Simulation summary

## solution-phase reaction CH<sub>3</sub>C(O)OOH + SiH(GeH<sub>3</sub>)<sub>2</sub>(SiH<sub>3</sub>) → CH<sub>3</sub>COOH + SiH(GeH<sub>3</sub>)<sub>2</sub>(OSiH<sub>3</sub>) (solvent: water), undissociated molecules at 1 mol/L in pure water, no explicit solvent
ωB97M-V/C-PCM//B3LYP-D4 results
remark: checked against only a few measurements
free energy of reaction ΔG<sub>r</sub> (T = 25 °C): -484.5 kJ/mol

## wurtzite GaN with 2.08% Li and 4.17% Ti on the cation sublattice, stress-free, one quasi-random Ga45Ti2LiN48 cell, single domain
GGA-PBEsol results
remark: the same calculation in r2SCAN+rVV10 missed its lab check
d<sub>33</sub>: 3.1 pm/V
d<sub>31</sub>: -1.6 pm/V
d<sub>15</sub>: -3.1 pm/V
thin-film piezoelectric coefficient d33,f along c, substrate-clamped: 2.26 pm/V

## gas-phase reaction Ga(vinyl)3 → GaH(vinyl)2 + C2H2
ωB97M-V//PBE0-D3(BJ) results
remark: not checked against measurements
enthalpy of activation, ΔH‡, at T = 298 K for one step: 222.2 kJ/mol
ΔG^‡ for one step at 298 K, 1 bar: 220 kJ/mol
ΔG^‡ for one step at 500 K, 1 bar: 217 kJ/mol
ΔG^‡ for one step at 700 K, 1 bar: 213 kJ/mol

## Al [Fm-3m], cleavage on the (310) plane, with a stepped cut in a cell of 6.31 × 7.98 Å
r2SCAN+rVV10 on r2SCAN geometries results
remark: not checked against measurements
relaxed work of separation W<sub>sep</sub> for the lowest-energy structure found with r2SCAN (both surfaces combined): 2.66 J/m²